Crystal; Symmetry; Theory; Effective mass of electrons [m_e]
PbSrInSbO6; F-43m; LDA; 0.24
chalcopyrite ZnSiAs₂; -; HSE06; 0.34